CaZr4Zn5 (P4/mmm), (101) surface, d_slab = 9.9 Å by r2SCAN => average distance from each atom to its closest neighbor 2.840 Å, z_max − z_min of the slab's atomic positions 9.190 Å, shortest nearest-neighbor distance 2.741 Å
MgCu2 (P6_3/mmc), (10-10) surface, d_slab = 12.8 Å by r2SCAN => average distance from each atom to its closest neighbor 2.546 Å, z_max − z_min of the slab's atomic positions 11.28 Å, shortest nearest-neighbor distance 2.376 Å
ordered Zr0.6Ti0.4S2 (C2/m), 2D form, number of layers: 1 by rVV10 => average distance from each atom to its closest neighbor 2.497 Å, out-of-plane distance between the outermost atoms 3.010 Å, unit-cell parameter a 3.614 Å, unit-cell parameter b 15.68 Å
Ag2In, (101)-oriented film, around 8 Å thick, {610} surface in the parent cubic setting, substitutional Au on the outermost In sites by PBEsol => average distance from each atom to its closest neighbor 2.791 Å, out-of-plane distance between the outermost atoms 6.962 Å, nearest-neighbor distance between a substituted site and the rest of the film 2.712 Å